Calculated properties

* bare RuAl (110) substrate, surface Ru atom (bonded to 6 Al and 4 Ru, and to C of the adsorbate; 0.1 Å above the adsorbate-free surface's top heavy atom; one of 2 alike) beside intact adsorbed CH3, coverage = 1.00/nm2: PBEsol ΔSCF on r2SCAN+rVV10 geometries (remark: its lab check passed, but had no case like this; its calibration, in a metal, may not carry over) BE(Ru 3d5/2) relative to the Fermi edge with single-line experimental calibration 278.78 eV
* Ru(0001) surface with a (2×2) quarter-monolayer oxygen overlayer at hcp sites and 4.0 subsequently adsorbed chlorine atoms per nm², removal of one surface atom as Ru(g), lateral cell area of 1.01 nm²: r2SCAN+rVV10 (remark: not checked against measurements; a rebuilt layer, which a real surface needn't reach; an upper bound) lowest-energy removal cost among the sites examined, any ligands taken off the surface 7.75 eV
* a Ge dangling bond (backed by two O and one Ge) near the interface of GeO2 on Ge(001) (model 2), 1.2 Å into the amorphous GeO2 from interface 1: HISS (remark: one site in one model; a metastable level in HSE06; the same calculation in HSE06 missed its lab check) +1/0 trap level above the germanium valence band edge 0.75 eV, 0/-1 trap level above the germanium valence band edge 0.66 eV
* SiCl4 adsorbed on the clean GaN(10-10) surface, adsorbed without dissociation, 1.01/nm²: HSE06-D3//r2SCAN+rVV10 (remark: not checked against measurements; at best metastable, as a reacted form is lower in r2SCAN+rVV10) E_ads (negative for stable adsorption) -0.81 eV
* Ta2O5 (C2/m): r2SCAN+rVV10//rev-vdW-DF2 (remark: has imaginary modes; on a k-mesh that can miss the band edges) calculated band gap 2.76 eV [observed: Ta2O5 (phase not stated): band gap 4.0 eV]
* gas-phase electron-impact dissociative ionization HfH2Cl2 + e⁻ → Cl⁺ + HfH2Cl + 2e⁻: B2GP-PLYP-D3(BJ)//ωB97X-D3(BJ) (remark: not checked against measurements) thermochemical threshold E_th(0 K) 18.44 eV
* interstitial H in amorphous Ga-Zn-O with an Ga/Zn atomic ratio of 5/1, mean of the values at the individual sites: HSE06 (relaxed in HSE06) (remark: a learned potential made the glass; not checked against measurements; the RPA puts such levels lower in energy) (+1/-1) CTL below the CBM (hydridic H only at charge -1) -0.24 eV
* wurtzite GaN with Sc on 50% of the cation sites, (0001) film at 0% biaxial strain, one quasi-random Ga24Sc24N48 cell, uniform polarization reversal through the layered hexagonal structure: r2SCAN+rVV10 (remark: not checked against measurements) polarization switching barrier 172.9 meV per formula unit, energy of the switched state relative to the initial state, with the dopant sites unchanged 1.8 meV per formula unit
* (0001) surface of β-Si3N4 bearing 6.0 Si-H bonds and 6.0 NH groups per square nanometer, reaction N-H* + RuO4 → N-RuO3(OH)*, in-plane cell area 1.50 nm², pressure of the gas 10 Pa: transition-state theory on r2SCAN+rVV10 (remark: this method missed its lab check on sticking probabilities; an electron probably moves on adsorption; with estimated vibrations) log10(A / s⁻¹) for the reaction from the adsorbed state at 250 °C 12.2, base-10 logarithm of the unimolecular rate constant from the adsorbed state in s⁻¹ at 250 °C -3.8
* In-Zn-O in the amorphous phase (In:Zn at. ratio 1:2), O atom (neighbours Zn at 1.92 Å (which has 3 O), Zn at 1.96 Å (4 O), Zn at 2.03 Å (4 O), Zn at 2.06 Å (5 O); 2.75 Å from the defect) at an O vacancy (charge +2; the missing O was bonded to 1 In and 3 Zn; nearest metals In at 2.3 Å, Zn at 2.4 Å, Zn at 2.5 Å, Zn at 2.7 Å and Zn at 3.3 Å): LAK on r2SCAN geometries (remark: such values missed their lab check; a learned potential made the glass) ¹⁷O NMR quadrupolar coupling parameter C_Q 3.19 MHz, η (EFG) 0.15
* a shorted capacitor of polar (Pca21) Hf0.5Zr0.5O2 (001) between W(110) electrodes, 8 cation planes thick, ordered alloy, bcc W strained to fit the film, abrupt single-domain model, polarization counted from cubic fluorite, with 1/2 O removed and 1/2 F added for each outermost cation at its top interface, polarized toward the top interface: r2SCAN+rVV10 (remark: not checked against measurements) top-interface CBO shift from the stoichiometric-interface value -0.14 eV
* pristine (110) facet of W, ordered monolayer of the thiol C6H6S (R-SH → RS* + ½ H2, R = phenyl): r2SCAN+rVV10 on rev-vdW-DF2 geometries (remark: not checked against measurements; a small difference, which magnifies errors) differential reaction energy per molecule from 3.54 to 4.04 molecules/nm² (negative = favorable) -2.4 eV, differential reaction energy per molecule from 4.04 to 4.72 molecules/nm² (negative = favorable) -2.8 eV
* wurtzite AlN (P63mc, hexagonal), substitutional C on the N site paired with a N vacancy, charge +3, spin 1/2, about Cs symmetry, nucleus: Al with 3 N at 1.88 to 1.89 Å and 1 C at 1.93 Å, 1.93 Å from the atom with the most spin: HSE06 (remark: the isotropic part lacks core polarization) smallest-magnitude principal value of the ²⁷Al hyperfine tensor -25.1 MHz, intermediate-magnitude principal component of A(²⁷Al) -25.4 MHz, ²⁷Al principal hyperfine constant A_ii (largest in magnitude) -25.9 MHz
* gas-phase dissociative ionization e⁻ + AsHEt → AsEt⁺ + H + 2 e⁻: B2GP-PLYP-D3(BJ)//ωB97X-D3(BJ) (remark: not checked against measurements) thermochemical threshold E_th(0 K) 11.24 eV
* initially bare α-quartz SiO2(0001), closed by siloxane bridges, after replacing 1.4 O per nm² by 2 F each, reaction O(surface) + F2(g) → 2 F(surface) + 1/2 O2(g), 1.44 nm² cell: RPBE//r2SCAN+rVV10 (remark: not checked against measurements) average reaction energy from zero to this coverage -4.75 eV
* interstitial Cl in amorphous In-Ga-Zn oxide (In:Ga:Zn = 3:1:1), Fermi level at the conduction band minimum, against ½Cl2: HSE06 (remark: a learned potential made the glass; not checked against measurements) standard deviation of the defect formation energy across sites (q = -1) 0.35 eV